- Si in place of one Nb atom 1.2 Å below the Si-terminated NbSi2(10-12) surface, Si relaxes off the site: r2SCAN+rVV10 on rescaled rev-vdW-DF2 geometries (remark: the same calculation in rev-vdW-DF2 missed its lab check on pure metals) substitutional formation energy E_form (Si supplied by solid silicon, Nb removed to solid niobium) 2.75 eV, ΔE_seg (this site minus the equivalent site at 4.1 Å depth) -1.69 eV
- gaseous SbCl(NCO), name: chloro(isocyanato)antimony: ωB97M-V//ωB97X-D3(BJ) (remark: not checked against measurements) adiabatic ionisation potential (AIP) 8.15 eV